MACE-MPA-0 (machine-learned potential) run on SnPb₃O₄, isolated sheet finished: heat of formation = -1.30 eV atom⁻¹
AM05 run on Ti₂N₂O in Cmc2₁, no. 36 finished: heat of formation = -1.98 eV atom⁻¹
PBE+D3(BJ) run on ordered SnS₀.₅Se₁.₅ in P2/m, no. 10 finished: heat of formation = -0.40 eV atom⁻¹
r2SCAN+D3(BJ) run on ordered CdSe₀.₅Te₀.₅ in P3m1, no. 156 (remark: doubtful: it includes the strain energy of another functional's geometry) finished: heat of formation = -0.59 eV atom⁻¹
r2SCAN+rVV10 run on Hf₂ZrTi₂N₅ in Imm2, no. 44 (remark: doubtful: it includes the strain energy of another functional's geometry) finished: heat of formation = -2.04 eV atom⁻¹
DFT-PBE run on ordered PdSi₀.₂₅Ge₀.₇₅ in P2₁/m, no. 11 finished: heat of formation = -0.42 eV atom⁻¹
PBEsol+D3 run on Ge3SnSi2N8 in Pm finished: heat of formation = -0.53 eV atom⁻¹
r2SCAN+rVV10 run on Ti₃SnS₈ in P3̄m1, no. 164, isolated sheet, 1 layer finished: heat of formation = -1.20 eV atom⁻¹
PET-OMAD-S (machine-learned potential) run on Pt2CdSn in P-6m2 finished: heat of formation = -0.38 eV atom⁻¹
DFT-PBE run on FeCo2Ni5 in Pm (remark: doubtful: it includes the strain energy of another functional's geometry) finished: heat of formation = 0.00 eV atom⁻¹
LAK run on ordered Hf₀.₅Zr₀.₅Al₃ in Cmcm, no. 63 (remark: doubtful: it includes the strain energy of another functional's geometry) finished: heat of formation = -0.47 eV atom⁻¹
vdW-DF-cx run on WMoTe₂Se₂, isolated sheet (remark: doubtful: it includes the strain energy of another functional's geometry) finished: heat of formation = -0.23 eV atom⁻¹
MACE-MPA-0 (machine-learned potential) run on CoPdNi in P3m1, no. 156 finished: heat of formation = 0.08 eV atom⁻¹
SevenNet-l3i5 (machine-learned potential) run on Ag2Cd in Immm finished: heat of formation = -0.07 eV atom⁻¹
DFT-r2SCAN run on ordered W₀.₇₅Mo₀.₂₅Si₂ in Cmmm, no. 65 finished: heat of formation = -0.34 eV atom⁻¹
PET-OMat-S (machine-learned potential) run on ordered Ta₀.₅Nb₀.₅P in Cm, no. 8 finished: heat of formation = -0.96 eV atom⁻¹
DFT-PBEsol run on BiSbTe₃ in C2/m, no. 12 (remark: doubtful: it relaxed to a cell whose proportions differ from the given one's by over 8%) finished: heat of formation = -0.02 eV atom⁻¹
DFT-PBE run on CuAgAl₂S₂Se₂ in P1, no. 1 finished: heat of formation = -0.69 eV atom⁻¹
RPBE run on YScO₃ in R3, no. 146 (remark: doubtful: it includes the strain energy of another functional's geometry) finished: heat of formation = -3.27 eV atom⁻¹
DFT-PBE run on Ba6Sr6Pb4SO3 in Fmm2 finished: heat of formation = -1.29 eV atom⁻¹
DFT-PBEsol run on Ca2Br3Cl in Pm finished: heat of formation = -2.24 eV atom⁻¹
PBE+D3(BJ) run on LiIn₂ in P3̄m1, no. 164 (remark: doubtful: it includes the strain energy of another functional's geometry) finished: heat of formation = -0.16 eV atom⁻¹
PET-OMat-S (machine-learned potential) run on In₅AlAs₄P₂ in Pmm2, no. 25 finished: heat of formation = -0.27 eV atom⁻¹
DFT-r2SCAN run on InAl₂As₃ in P3m1, no. 156 (remark: doubtful: it includes the strain energy of another functional's geometry) finished: heat of formation = -0.52 eV atom⁻¹